Simulation summary

HSE06 gives the (100) facet of tetragonal Sc2MnGe2 (#127) (6.5 Å film) (remark: not the ground state; doubtful) a degree of spin polarisation around E_F of 37.15 %.

r²SCAN predicts that a neutral Cu-on-Ti antisite in Cu2Ti3CrS8 (R-3m) (28-atom cell) (remark: not the ground state; doubtful) has a degree of spin polarisation around E_F of 10.67 % and a total spin magnetic moment of the cell of 4.772 μB.

PBEsol predicts that Ca7ZnRu2O12 (R32) has a degree of spin polarisation around E_F of -74.02 %, a maximum local spin moment of 1.335 μB and an energy of mixing ΔE_mix (reference states: Ca4RuO6 and Zn4RuO6, both in space group R-3c) of -25.43 meV/atom.

BLYP gives Cu(Fe) (site 2 of 3) in orthorhombic Fe3Pt4Ni (#51) (1 in 12) a degree of spin polarisation around E_F of -46.55 %, a total spin magnetic moment of the cell of 41.75 μB and a maximum local spin moment of 3.045 μB.